## regular Hf–O bond near the HfO2/Si(001) interface, 1.7 Å into the amorphous HfO2 from interface 1, the upper (001) face of Si against HfO2, total charge 0, reaction: among the atoms of Hf-O + HF, a step that breaks Si-O, O-Hf, O-H and Hf-F and forms Si-F, O-H and O-Hf
DFT-r2SCAN results
remark: one path at one site in one model; a more direct path may be much lower; an end point may not be fully relaxed; only H's modes are counted; not checked against measurements
forward-barrier shift from zero-point motion with hydrogen: -0.018 eV
zero-point energy correction to the forward activation energy, with deuterium: -0.013 eV
ΔZPE of the reverse barrier with hydrogen: -0.028 eV
zero-point vibrational energy correction to the reverse activation barrier, deuterium isotope: -0.020 eV
ZPE correction to ΔE_rxn with ordinary hydrogen (protium): 0.010 eV
zero-point vibrational energy (ZPVE) correction to the energy of reaction, deuterium case: 0.007 eV

## Ge dangling bond with mixed back-bonding (two Si, one Ge) near SiO2-covered relaxed Si0.75Ge0.25(001), 1.4 Å into the Si0.75Ge0.25 from interface 1, total charge 0, reaction: Ge• + H2O → Ge-OH + H
DFT-r2SCAN results
remark: one path at one site in one model; the released atom ends up bonded, not free; more than one step, with one saddle converged; the products have a lower arrangement; only H's modes are counted; not checked against measurements
forward-barrier shift from zero-point motion with hydrogen: -0.225 eV
zero-point energy correction to the forward activation energy, with deuterium: -0.159 eV
ΔZPE of the reverse barrier with hydrogen: -0.092 eV
zero-point vibrational energy correction to the reverse activation barrier, deuterium isotope: -0.065 eV
ZPE correction to ΔE_rxn with ordinary hydrogen (protium): -0.133 eV
zero-point vibrational energy (ZPVE) correction to the energy of reaction, deuterium case: -0.094 eV

## an O vacancy near the interface of amorphous HfO2 on monolayer MoS2, 6.1 Å into the amorphous HfO2 from interface 1, total charge +2, reaction: H in the O vacancy + H on a nearby anion → the vacancy + H2
r²SCAN+rVV10 results
remark: one path at one site in one model; the reactants have a lower arrangement; the products have a lower arrangement; only H's modes are counted; not checked against measurements
forward-barrier shift from zero-point motion with hydrogen: -0.084 eV
zero-point energy correction to the forward activation energy, with deuterium: -0.060 eV
ΔZPE of the reverse barrier with hydrogen: -0.037 eV
zero-point vibrational energy correction to the reverse activation barrier, deuterium isotope: -0.026 eV
ZPE correction to ΔE_rxn with ordinary hydrogen (protium): -0.047 eV
zero-point vibrational energy (ZPVE) correction to the energy of reaction, deuterium case: -0.034 eV

## an O vacancy near the interface of amorphous SiO2 on β-Ga2O3(-201), 1.5 Å into the amorphous SiO2 from interface 1, total charge 0, reaction: among the atoms of Si-Si + H2O, a step that breaks Ga-O and O-H and forms Si-H and Si-O
DFT-r2SCAN results
remark: one path at one site in one model; a more direct path may be much lower; an end point may not be fully relaxed; may include a change elsewhere in the stack; more than one step, with one saddle converged; the path dips below its start; the path dips below its end; only H's modes are counted; not checked against measurements
forward-barrier shift from zero-point motion with hydrogen: -0.238 eV
zero-point energy correction to the forward activation energy, with deuterium: -0.169 eV
ΔZPE of the reverse barrier with hydrogen: -0.159 eV
zero-point vibrational energy correction to the reverse activation barrier, deuterium isotope: -0.113 eV
ZPE correction to ΔE_rxn with ordinary hydrogen (protium): -0.079 eV
zero-point vibrational energy (ZPVE) correction to the energy of reaction, deuterium case: -0.056 eV

## SiO2 layer on Si(001), Si dangling bond (backed by three Si, a centre of the Pb family) near the interface, 0.9 Å into the Si from interface 1, total charge 0, reaction: Si-H + H2O → Si-OH + H2
DFT-r2SCAN results
remark: one path at one site in one model; the reactants have a lower arrangement; only H's modes are counted; not checked against measurements
forward-barrier shift from zero-point motion with hydrogen: -0.140 eV
zero-point energy correction to the forward activation energy, with deuterium: -0.099 eV
ΔZPE of the reverse barrier with hydrogen: 0.028 eV
zero-point vibrational energy correction to the reverse activation barrier, deuterium isotope: 0.020 eV
ZPE correction to ΔE_rxn with ordinary hydrogen (protium): -0.168 eV
zero-point vibrational energy (ZPVE) correction to the energy of reaction, deuterium case: -0.119 eV

## the reaction W(CH3)Br4* → WBr4* + CH3* on W(110)
rev-vdW-DF2 results
remark: the saddle has no imaginary mode on a rigid slab; further bonds break past the saddle
zero-point energy correction to the forward activation energy: -0.02 eV

## missing O atom near the interface of a GeO2 film on Ge(001), 5.1 Å into the amorphous GeO2 from interface 2, total charge 0, reaction: Ge-Ge + a free H atom → Ge• + H-Ge, or a bridge of H
DFT-r2SCAN results
remark: one path at one site in one model; the start was held apart, and is no minimum; a doubtful saddle; may include a change elsewhere in the stack; no saddle lies above both ends; only H's modes are counted; not checked against measurements
forward-barrier shift from zero-point motion with hydrogen: 0.000 eV
zero-point energy correction to the forward activation energy, with deuterium: 0.000 eV
ΔZPE of the reverse barrier with hydrogen: -0.185 eV
zero-point vibrational energy correction to the reverse activation barrier, deuterium isotope: -0.131 eV
ZPE correction to ΔE_rxn with ordinary hydrogen (protium): 0.185 eV
zero-point vibrational energy (ZPVE) correction to the energy of reaction, deuterium case: 0.131 eV

## regular Si–O bond near the SiO2/Al0.25Ga0.75N interface on the polar faces, 1.6 Å into the amorphous SiO2 from interface 1, the metal face, (0001), of Al0.25Ga0.75N against SiO2, total charge 0, reaction: Si-O + H2O → Si-OH + H-O
DFT-r2SCAN results
remark: one path at one site in one model; may include a change elsewhere in the stack; only H's modes are counted, with one too many at the saddle; not checked against measurements
forward-barrier shift from zero-point motion with hydrogen: 0.023 eV
zero-point energy correction to the forward activation energy, with deuterium: 0.017 eV
ΔZPE of the reverse barrier with hydrogen: 0.020 eV
zero-point vibrational energy correction to the reverse activation barrier, deuterium isotope: 0.014 eV
ZPE correction to ΔE_rxn with ordinary hydrogen (protium): 0.004 eV
zero-point vibrational energy (ZPVE) correction to the energy of reaction, deuterium case: 0.003 eV

## a regular Si-O bond near the interface of amorphous La2O3 on amorphous SiO2, 2.7 Å into the amorphous SiO2 from interface 1, total charge 0, reaction: Si-O + NH3 → Si-NH2 + H-O
DFT-r2SCAN results
remark: one path at one site in one model; only H's modes are counted; not checked against measurements
forward-barrier shift from zero-point motion with hydrogen: -0.153 eV
zero-point energy correction to the forward activation energy, with deuterium: -0.108 eV
ΔZPE of the reverse barrier with hydrogen: -0.116 eV
zero-point vibrational energy correction to the reverse activation barrier, deuterium isotope: -0.082 eV
ZPE correction to ΔE_rxn with ordinary hydrogen (protium): -0.037 eV
zero-point vibrational energy (ZPVE) correction to the energy of reaction, deuterium case: -0.026 eV

## interfacial Si dangling bond with two Si and one Ge neighbours at HfO2/SiO2 on Si0.5Ge0.5(001) coherently strained to Si, 0.6 Å into the Si0.5Ge0.5 from interface 4, the lower (001) face of Si0.5Ge0.5 against SiO2, total charge +1, reaction: Si-H + H on an anion → bare Si + H2
DFT-r2SCAN results
remark: one path at one site in one model; the reactants have a lower arrangement; only H's modes are counted; the same calculation in HSE06 missed its lab check
forward-barrier shift from zero-point motion with hydrogen: -0.142 eV
zero-point energy correction to the forward activation energy, with deuterium: -0.101 eV
ΔZPE of the reverse barrier with hydrogen: 0.013 eV
zero-point vibrational energy correction to the reverse activation barrier, deuterium isotope: 0.009 eV
ZPE correction to ΔE_rxn with ordinary hydrogen (protium): -0.156 eV
zero-point vibrational energy (ZPVE) correction to the energy of reaction, deuterium case: -0.110 eV

## V_N near the Al2SiO5/GaN(0001) interface, 0.8 Å into the GaN from interface 2, the N face, (000-1), of GaN against Al2SiO5, total charge +1, reaction: among the atoms of the N vacancy + H2, a step that breaks Ga-H and Si-H and forms Ga-H and Si-H
DFT-r2SCAN results
remark: one path at one site in one model; a more direct path may be much lower; only H's modes are counted, with one too many at the saddle; not checked against measurements
forward-barrier shift from zero-point motion with hydrogen: -0.006 eV
zero-point energy correction to the forward activation energy, with deuterium: -0.004 eV
ΔZPE of the reverse barrier with hydrogen: -0.006 eV
zero-point vibrational energy correction to the reverse activation barrier, deuterium isotope: -0.004 eV
ZPE correction to ΔE_rxn with ordinary hydrogen (protium): 0.000 eV
zero-point vibrational energy (ZPVE) correction to the energy of reaction, deuterium case: 0.000 eV

## germanium dangling bond back-bonded to three germanium atoms near the interface of HfO2 with Ge(001), 0.7 Å into the Ge from interface 2, the lower (001) face of Ge against HfO2, total charge 0, reaction: Ge• + HF → Ge-F + H
DFT-r2SCAN results
remark: one path at one site in one model; the released atom ends up bonded, not free; only H's modes are counted, with one too many at the saddle; not checked against measurements
forward-barrier shift from zero-point motion with hydrogen: -0.101 eV
zero-point energy correction to the forward activation energy, with deuterium: -0.072 eV
ΔZPE of the reverse barrier with hydrogen: -0.143 eV
zero-point vibrational energy correction to the reverse activation barrier, deuterium isotope: -0.101 eV
ZPE correction to ΔE_rxn with ordinary hydrogen (protium): 0.042 eV
zero-point vibrational energy (ZPVE) correction to the energy of reaction, deuterium case: 0.030 eV

## regular O atom near the interface of SiO2 on Si0.5Ge0.5(001) strained to Si, 0.5 Å into the amorphous SiO2 from interface 2, total charge +1, reaction: H in a bond of the channel → H on the interface's O
DFT-r2SCAN results
remark: one path at one site in one model; more than one step, with one saddle converged; only H's modes are counted; not checked against measurements
forward-barrier shift from zero-point motion with hydrogen: -0.094 eV
zero-point energy correction to the forward activation energy, with deuterium: -0.066 eV
ΔZPE of the reverse barrier with hydrogen: -0.195 eV
zero-point vibrational energy correction to the reverse activation barrier, deuterium isotope: -0.138 eV
ZPE correction to ΔE_rxn with ordinary hydrogen (protium): 0.102 eV
zero-point vibrational energy (ZPVE) correction to the energy of reaction, deuterium case: 0.072 eV